First-principles data

| Crystal | Symmetry | System | Theory | H − H(P6222) [meV atom⁻¹] |
|---|---|---|---|---|
| Mg-Ni compound Mg2Ni | C2/m | at p = 20 GPa | EAM (force field) | 575.9 |
| CO2 | P4_2/mnm | at p = 9 GPa | GGA-PBEsol | 751.8 |
| GeO2 | P4_12_12 | at p = 6 GPa | GGA-PBE | -198.2 |
| SiO2 | P4_12_12 | at p = 5 GPa | PET-OMAD-S+D3(BJ) (machine-learned potential) | -47.30 |